{"formula": "Mo4SSe7", "sg": "P3m1", "xc": "GLLB-SC", "harmonic average of the effective mass of holes over crystal directions [mₑ]": 1.117}